Computed values

When bcc Mo(110) surface with one Ta adatom per surface cell (periodic surface cell of 112 Å²) is calculated with DFT (r2SCAN), the mean Mo-Ta bond length between added atoms and the substrate is 2.64 Å.
When bcc Mo(110) under a thin melt-quenched Ta layer (layer areal density 28 atoms/nm², average of 2 samples, 112 Å² in-plane cell) is calculated with DFT (r2SCAN) (remark: a learned potential made the layer; the samples are probably one ordered structure), the mean Mo-Ta bond length between added atoms and the substrate is 3.00 Å.